(111) facet of In$_{2}$O$_{3}$ in the bixbyite structure, hydroxylated to 3.4 bridging OH per nm², surface O atom (bonded to 3 In, and to In of the adsorbate; 0.4 Å below the adsorbate-free surface's top heavy atom) beside the adsorbed product of the step O-InMe2* + O3 → O-InMe(CH2-OOOH)* (earlier: InMe3 binds at O-H and loses Me as CH4), surface coverage 0.56 nm⁻²
functional: r2SCAN+rVV10
remark: the product may have lower forms
length of the shortest oxygen–indium bond: 2.18 angstrom
longest O-In bond distance: 2.28 angstrom
length of the O-In bond to the adsorbed species: 2.12 angstrom